With r2SCAN, against HSE06's band edges, we obtain for a La-on-Sr substitution (LaSr) in BaSr3HfTiO8 (Amm2) a dopant donor ionization energy E_C − E_D of 0.26 eV and a deepest defect level measured from the nearest band edge of 0.26 eV.